First-principles data

Q: What does RPBE ΔSCF on r2SCAN+rVV10 geometries give for an Al atom (in AlCl2; bonded to 2 Cl, and to 2 Al of the surface) of the adsorbed product of the step AlCl3 → AlCl2* + Cl* on bare Al(111) slab (areal coverage of 0.91 per square nanometer) (remark: its lab check passed, but had no case like this; the product may have lower forms)?
A: The Al 2p3/2 binding energy (referenced to the Fermi level, calibrated to one measured line) is 73.40 eV and the ΔBE(Al 2p3/2) vs. the substrate peak is 0.76 eV.

Task: estimate the HISS result for a pair made of a W atom occupying a Hf lattice site and a Si atom occupying a Hf lattice site in monoclinic hafnium oxide (P21/c, #14) (N↑ − N↓ equivalent to 1 μB at q = +1 and 2 μB at q = 0, higher-lying local minimum at q = 0) (remark: from an extrapolated curve; such barriers missed their lab check, and real ones can be far lower).
Answer: electron capture barrier Eb (classical, CCD, initial charge state q = +1) 0.26 eV

Task: estimate the RPBE//rev-vdW-DF2 result for the surface reaction Ni(CH3)Cl_ads → NiCl_ads + CH3_ads on Ni2Al3(10-11), Al termination (remark: this method puts whole depositions too far uphill).
Answer: surface reaction energy ΔE, each adsorbate in its own cell -0.42 eV

Q: What does r2SCAN give for a Zn atom (neighbours O at 1.96, 2.00, 2.12 and 2.20 Å; H at 1.88 Å; nearest metal Zn at 2.74 Å; 1.88 Å from the defect) at an O vacancy holding one H (charge 0; as H on metal; the missing O was bonded to 4 Zn; nearest metals Zn at 1.9 Å, Zn at 1.9 Å, Zn at 2.2 Å, Zn at 2.7 Å and Zn at 2.9 Å) in amorphous Ga-Zn oxide (Ga:Zn = 1:5) (remark: a learned potential made the glass; it may ionize in a larger cell; this form is never the stable one in HSE06)?
A: The s-orbital spin population in the atom's PAW sphere is 0.004 electrons, the l = 1 projected spin population in the atom's PAW augmentation sphere is 0.005 electrons and the spin-up minus spin-down d occupation in the atom's PAW sphere is 0.003 electrons.

Q: What does HSE06 ΔSCF on r2SCAN+rVV10 geometries give for a surface O atom (bonded to H and 2 Zr; 0.2 Å below the adsorbate-free surface's top heavy atom) beside reacted EtSH (split into C2H5S (on Zr) and H (on O)) on clean (001)-oriented monoclinic ZrO2 surface (areal coverage of 0.93 per square nanometer) (remark: its lab check passed, but had no case like this; the surface is metastable, as it has a lower form; other products may be lower)?
A: The O 1s core ionization energy (relative to the vacuum level of the surface with no adsorbate, calibrated using one experimental peak) is 536.95 eV and the ΔBE(O 1s) vs. the substrate peak is 1.27 eV.

Task: estimate the r2SCAN result for oxygen interstitial near the heterointerface of an amorphous SiO2 film on amorphous InGaZnO4 (amorphous InGaZnO4 layer, 3.7 Å away from interface 1, bonded to 1 oxygen when the charge is +2, and to 2 gallium and 1 indium when it is -2) (remark: one site in one model; a metastable level in HSE06; the glass itself may hold the carrier; includes a wider rearrangement of the stack; the defect moves or rebonds away from this site; its depth differs with its charge; the same calculation in HSE06 missed its lab check).
Answer: defect level (+1/0) above EV of a-InGaZnO4 0.26 eV

Task: estimate the RPBE ΔSCF on r2SCAN+rVV10 geometries result for a surface Ta atom (bonded to 10 Ta, and to 2 O of the adsorbate; 0.1 Å above the adsorbate-free surface's top heavy atom) beside intact adsorbed acetic acid on bare Ta(110) slab (areal coverage of 0.81 per square nanometer) (remark: at best metastable, as a reacted form is lower).
Answer: Ta 4f7/2 binding energy (referenced to the Fermi level, calibrated to one measured line) 22.35 eV and ΔBE(Ta 4f7/2) vs. the substrate peak 0.78 eV

Q: What does r2SCAN+rVV10 give for a 5-atom indium cluster on the bare (0001) face of β-Si3N4 (lowest-energy geometry found, no chemical reaction with the support) (remark: this method missed its lab check; the surface is metastable, as it has a lower form)?
A: The energy gain per atom on clustering of isolated adatoms (positive if clustering is favourable) is 0.29 eV, the ΔE for detaching one adatom to infinite separation on the surface is 0.62 eV, the E_bind per atom, free-atom reference (positive = stable) is 3.38 eV and the fragmentation energy, N → 3 + 2 atoms, both fragments adsorbed is 0.54 eV.

Task: estimate the binary-encounter-Bethe (BEB) theory on G0W0 levels//ωB97X-D3(BJ) result for gaseous MoO2Cl2(AsH3) (name: (arsine)dichlorodioxomolybdenum) (remark: not checked against measurements).
Answer: total electron ionization cross section at 100 eV 18.4 Å², total electron ionization cross section at 200 eV 14.7 Å², total electron ionization cross section at 500 eV 8.66 Å² and total electron ionization cross section at 1000 eV 5.26 Å²

Task: estimate the ωB97M-V/SMD//B3LYP-D4 result for F⁻ attack on a SiH2F-GeH3 cluster representing SiGe with Si–Ge bond rupture in aqueous medium (3 added explicit waters, c(etchant) = 1 mol/L, along the associative path) (remark: this method missed its lab check; the change with temperature is unreliable; ωB97M-V's barriers for Ge and SiGe are far above those from measured etch rates).
Answer: maximum Gibbs energy rise from the reactants or any minimum to a later transition state at 80 °C 41.7 kJ/mol and lg(k/s⁻¹) per bond from Eyring theory at 80 °C and c(etchant) = 1 mol/L 6.7

Q: What does r2SCAN on r2SCAN+rVV10 geometries give for the reaction In-O + HCl → In-Cl + H-O of one molecule with one In-O bond in a-InGaZnO4 (single typical site, bond length 2.2 Å, first shell of target In: 5 O, of leaving O: 2 Zn and 2 In, angles to the bond at O: 103°, 104°, 105°) (remark: the same calculation in r2SCAN+rVV10 missed its lab check on reaction energies; a learned potential made the glass; other bonds change too; the search is unsure in glasses with a metal; the molecule falls apart with no barrier)?
A: The energy change on reaction, starting from the free gas and the gas-free glass (negative when favoured) is 1.16 eV.

Q: What does PBE0-D3(BJ)//ωB97X-D3(BJ) give for the gas-phase reaction WO2(NH2)Cl + NH3 → WO2(NH2)2 + HCl (remark: the same calculation in ωB97M-V missed its lab check on transition metals' reaction enthalpies)?
A: The ΔH of reaction at 298 K is 54.6 kJ/mol.

Task: estimate the harmonic transition-state theory on RPBE//rev-vdW-DF2 result for the reaction Al(CH3CH(CH2)CH3)3* → Al(CH3CH(CH2)CH3)2* + CH3CH(CH2)CH3* on Al/Ru-terminated RuAl(110).
Answer: 200 °C forward rate constant, log10(k/s⁻¹) 13.0, 300 °C forward rate constant, log10(k/s⁻¹) 13.1, 400 °C forward rate constant, log10(k/s⁻¹) 13.1, log10 of the reverse rate constant in s⁻¹ at 300 °C, per site at unit coverages 8.2 and log10 of the reactive sticking coefficient at 300 °C -5.3

Q: What does optB86b-vdW on r2SCAN geometries give for Hf diffusion by exchange with a vacancy in nickel monosilicide (NiSi) (Pnma, #62) (Ni sublattice, paired with V_Ni, lattice parameters b < a < c) (remark: not checked against measurements; an upper bound; activation energies built on it missed their lab check)?
A: The energy barrier for migration parallel to [010] is 2.03 eV, the upper estimate of the hopping barrier for two-dimensional migration within the (001) plane is 2.78 eV, the upper bound on the migration barrier for three-dimensional diffusion is 2.78 eV and the highest saddle-point energy for solute jumps, relative to the most stable solute–vacancy pair is 0.69 eV.

Q: What does rev-vdW-DF2 give for the band of the O-H stretch of OH bonded to Si (one mode per cell) at the reacting site before the step O-SiMe3* + Al2Me6 → O-Al2Me5* + SiMe4 (earlier: SiMe3(NMe2) binds at O-H and loses NMe2 as HNMe2) on α-cristobalite SiO2(101) with 4.9 single silanols per nm² (1.6 nm² cell) (remark: not checked against measurements)?
A: The infrared band strength per cell for out-of-plane polarisation is 3.2 km/mol.

Task: estimate the HSE06 + transition-state theory with a kT/h prefactor result for Al2O3/Al0.25Ga0.75N(0001) interface with a nearby oxygen vacancy (1.1 Å into the amorphous Al2O3 from interface 1, the Ga face, (0001), of Al0.25Ga0.75N against Al2O3, total charge +2, reaction: H in the O vacancy + H on a nearby anion → the vacancy + H2) (remark: one path at one site in one model; the reactants have a lower arrangement; not checked against measurements).
Answer: log₁₀ of the forward reaction rate (s⁻¹) including zero-point energy at 125 °C 7.6 and log₁₀ of the forward reaction rate (s⁻¹) including zero-point energy at 400 °C 10.0